1. In3GaP2Sb2 in C2: DFT-r2SCAN cell volume per atom 28 A^3/atom